Computed values

Calculations on an As dangling bond (backed by one As, one Ga and one In) with added Cl near the interface of Al2O3 on As-terminated In0.5Ga0.5As(001) (0.9 Å into the In0.5Ga0.5As from interface 1, the upper As-terminated (001) face of In0.5Ga0.5As against Al2O3) with HISS (remark: one site in one model; the carrier is trapped on other atoms nearby; the site was built around H, so may be tight; a lower structure may be missing; the passivant doesn't stay bonded at the defect; the defect moves or rebonds away from this site; not checked against measurements) yield an E_bind(Cl) (relative to the isolated atom, ε_F at the VBM of In0.5Ga0.5As, positive if exothermic) of 2.72 eV.
With transition-state theory on rev-vdW-DF2//r2SCAN+rVV10, we obtain for H2 adsorbed on a full inhibitor layer of butylphosphonic acid (bound by BuPO3H2 + OH* → PC4H10O3* + H2O; 3.4 per nm²) on amorphous SiO2 surface with an OH density of 4.1 nm⁻² (surface cell area 1.45 nm²) (remark: r2SCAN+rVV10 missed its lab check on layers' densities and losses; one patch of a glass that a learned potential made; the slab has a lower form) a log10 of the rate constant for non-dissociative desorption in s⁻¹ at 450 °C of 13.1.
Calculations on the reaction Si-N + H2O → Si-OH + H-N of one molecule with one Si-N bond in amorphous Si4O5N2 (at one 1.73 Å bond picked as typical, with the attacked Si bonded to 2 O and 2 N, and the leaving N to 3 Si at angles of 131° and 131° to the bond) with r2SCAN+rVV10 (remark: barely checked against measurements; a learned potential made the glass; probably about 0.2 eV too low, to judge by coupled cluster on molecules; the attacked bond doesn't fully break; a higher saddle may lie on the way) yield an E(TS) − E(free molecule) − E(empty glass) of 1.33 eV and an E_TS − E(lowest state of the molecule beside the bond) of 2.03 eV.
With LAK on r2SCAN geometries, we obtain for an In atom (bonded to 5 O at 2.05 to 2.18 Å) in amorphous In2O3 (non-defective cell, melt-quench realization 3) (remark: such values missed their lab check, which had only other elements; a learned potential made the glass; the sign means little, as η is near 1) a ¹¹⁵In C_Q of 121 MHz.
Calculations on a Sc_Si center in c-elemental silicon (spin-polarized, total moment 1 μB at charge state 0 and 0 μB at charge state -1) with r²SCAN (remark: other motions may carry the capture; the carrier changes its orbital on the way; from an extrapolated curve; such barriers missed their lab check, and real ones can be far lower) yield a Marcus activation energy for electron capture by the defect in charge state 0 of 0.22 eV.
With r²SCAN, we obtain for Rh substituted at the Ta position in non-crystalline Ru50Ta50 (averaged over sites) (remark: a learned potential made the glass) a net Bader charge of Rh of -0.70 e, a volume of the Bader basin of Rh of 17.2 Å³, a magnetic moment per Rh atom of 0.0 Bohr magnetons and a d_min(Rh–X), X = any neighbouring atom of 2.55 Å.
With ωB97M-V/SMD//B3LYP-D4, we obtain for the aqueous reaction HF + H8OSi4 (SMILES O[SiH]1[SiH2][SiH2][SiH2]1) → SiHF(OH)(SiH2SiH2SiH3) (undissociated molecules at 1 mol/L in pure water, no explicit solvent) (remark: checked against only a few measurements; the continuum hydrates HF too weakly) a Δ_rG(25 °C) of -161.1 kJ/mol and an electronic reaction energy ΔE of -194.4 kJ/mol.
With rev-vdW-DF2, we obtain for Al(CH3)ClF adsorbed on the (110) facet of Al3Ti with Al as the terminating layer an internal Al-Cl bond length of the adsorbate of 2.40 Å and an internal Al-F bond length of the adsorbate of 1.88 Å.
With BEEF-vdW on rescaled rev-vdW-DF2 geometries, we obtain for Al in place of one N atom in the top plane of the N-terminated ε-TaN(10-11) surface (Al relaxes off the site) (remark: the same calculation in rev-vdW-DF2 missed its lab check on pure metals; metastable, as the impurity lies lower away from the site) a substitution energy (Al taken from solid Al, N returned to gaseous NH3 minus 3/2 H2) of 2.07 eV and a ΔE_seg (this site minus the equivalent site at 4.8 Å depth) of -5.67 eV.
With r2SCAN+rVV10, we obtain for the etch step (*N)2(*NH)Si(NH2) + HBr(g) → (*N)2(*NH)SiBr + NH3(g) (HBr replacing NH2) on β-phase Si3N4(0001) with mixed surface termination, 6.0 NH2 plus 6.0 NH per nm² (1.50 nm² supercell) a zero-point contribution to the reaction energy with reactants and products both at infinite separation of 0.06 eV.
Calculations on the gas-phase dissociation SiMe(NHMe) → SiMe + NHMe with CCSD(T)//ωB97X-D3(BJ) (remark: not checked against measurements) yield a D_0 of 4.32 eV.
Calculations on CH3F* dissociation to CH3* + F* on Si-terminated IrSi(011) (cell axes ordered b < a < c) with rev-vdW-DF2 (remark: not checked against measurements) yield a Δ_rE for separately adsorbed species of -2.65 eV.
With RPBE//rev-vdW-DF2, we obtain for Zn(C2H5)2 adsorbed on the Mo(110) surface precovered with 14.3 × 10^14 Zn atoms/cm² (supercell area of 1.12 nm²) (remark: the same calculation in rev-vdW-DF2 missed its lab check on clean surfaces; an adsorbed state may be short-lived; it may split as it lands) a change in adsorption energy relative to the clean surface (positive = weaker binding) of 0.83 eV.
Calculations on a freestanding Hf0.5Zr0.5O2 membrane with (110) faces and 6 cation layers, derived from the centrosymmetric Pbcn polymorph (indices in the a, b, c = 5.0, 5.7, 5.2 Å setting, Hf/Zr alternating plane by plane, adsorbate-free) with r2SCAN+rVV10 (remark: not checked against measurements; the k-mesh can miss a band edge) yield an average ionization potential of the two surfaces of 6.65 eV, a mean electron affinity of the two faces of 2.10 eV and a calculated E_gap (counting any surface states) of 4.55 eV.
With LAK on r2SCAN geometries, we obtain for a Ga atom (bonded to 4 O; 3.37 Å from the defect) at an O vacancy holding one H (charge -1; as H on metal; the missing O was bonded to 3 Ga; nearest metals Ga at 1.9 Å, Ga at 2.0 Å, Ga at 2.6 Å, Ga at 3.2 Å and Ga at 3.4 Å) in amorphous In-Ga mixed oxide with a molar In-to-Ga ratio of 1:5 (remark: such values missed their lab check; a learned potential made the glass; metals trap two of the electrons, and in HSE06 such forms are almost never as stable as charge +1) a quadrupole interaction constant C_Q of the ⁷¹Ga nucleus of 20.2 MHz.
With transition-state theory on PBEsol, we obtain for one Ir adatom on Ir(111) with substitutional Cr at x = 0.25 in the first atomic layer (remark: not checked against measurements; the added element's arrangement is assumed) a hopping rate per path in the easiest direction at 25 °C of 0.037 s⁻¹, a hopping rate per path in the easiest direction at 100 °C of 22 s⁻¹, a hopping rate per path in the easiest direction at 250 °C of 32000 s⁻¹ and a hopping rate per path in the easiest direction at 400 °C of 1.8e+06 s⁻¹.